We ran HSE06 on Cu7O4(AsO4)2 (P-1) and found that its theoretical smallest valence-to-conduction band separation at the same k-point is 2.39 eV.
When Zr5B3 (R-3m) is calculated with r2SCAN, the magnetic moment is 0.00 μ_B/atom.